First-principles data

Crystal	Space group	System	Method	Remark	Result	lab value
Sr4AlGa3O10	Fmm2, orthorhombic	-	r2SCAN meta-GGA	-	formation energy from the elements -2.7 eV per atom	-
Ti6TaAlC4	P-6m2, hexagonal	-	HSE06 hybrid DFT	-	near-Fermi-level density of states (DOS, window half-width ≈ 0.4 eV) 0.363 states/eV per atom	-
4H-germanium	P63/mmc, hexagonal	ε_biax = +3.6% in the (11-20) plane, all other strains zero	PET-MAD-S 1.6 (machine-learned potential)	without LO-TO splitting	ω_max(Γ) 269 cm^-1	unstrained Ge (diamond type, Fd-3m): highest zone-centre phonon 301 cm⁻¹ (Raman scattering)
calcium metatantalate	P4/mmm, tetragonal	-	SevenNet-l3i5 (machine-learned potential)	-	formation energy from the elements -3.0 eV per atom	-